Computed values

compound & symmetry & system & theory & remark & result \\
\hline
hexagonal Ni13Tb3B2 & P6/mmm, #191 & - & Meep, on r²SCAN+rVV10 & - & wire-grid polarizer extinction ratio at 365 nm 23.9 dB; WGP transmission T (λ = 365 nm) 66 % \\
rhombohedral Pb2TeSe & R-3m, #166 & - & phonons at Γ and the response to a field (r²SCAN+rVV10) & - & low-frequency dielectric constant used as input to AMSET 243.9; effective polar-mode energy E_po 17 meV \\
orthorhombic Bi3Ba2 (100) surface & Immm, #71 & - & r²SCAN+rVV10 & - & vacuum work function 3.06 eV \\
hexagonal Al3Ir & P63/mmc, #194 & - & r²SCAN, from the Fermi surface & - & mean plasma energy ħω_p 3.45 eV \\
monoclinic CaGa2S4 (calcium thiogallate) & P21/c, #14 & (120) facet & r²SCAN & - & surface energy γ 0.48 J m⁻² \\
rhombohedral AlInAs2 & R3m, #160 & - & G0W0 with spin-orbit coupling & - & calculated bandgap 1.39 eV \\
Na2C2O4 & P21/c & - & r²SCAN & - & volumetric mass density 2.39 g cm⁻³; formation energy with respect to competing phases 22 meV atom⁻¹; cohesive energy per atom 5.24 eV per atom \\
spinel cadmium chromium sulfide & Fd-3m, #227 & - & r²SCAN & - & inverse absorption coefficient α⁻¹ at 30.4 nm from time-dependent density functional theory 58.5 nm; inverse absorption coefficient α⁻¹ at 58.4 nm from time-dependent density functional theory 11.6 nm; reflectivity at 30.4 nm (TDDFT) 0.15 %; reflectivity at 58.4 nm (TDDFT) 12.0 % \\
rhombohedral Cr3ScMg2S8 & R-3m, #166 & - & Boltzmann equation in r²SCAN & - & Wigner coherence term as a fraction of the total lattice thermal conductivity at 300 K (r2SCAN, Boltzmann transport) 1.92 %; average phonon broadening relative to mode frequency at 300 K from the BTE with the r2SCAN functional 0.66 % \\
orthorhombic SnRhCuS4 & Imma, #74 & - & r²SCAN & - & bulk modulus K 96 GPa \\
tetragonal UNa4O5 & I4/m, #87 & - & HSE & - & calculated bandgap 4.09 eV \\
hexagonal Sc4BiTe3 & P63/mmc, #194 & - & r²SCAN, for the best-conducting or the mean polarisation & above a zero of ε1 at 1.36 eV that is too damped to count & energy of the first plasmon for the polarisation of highest conductivity or averaged over polarisations 16.23 eV \\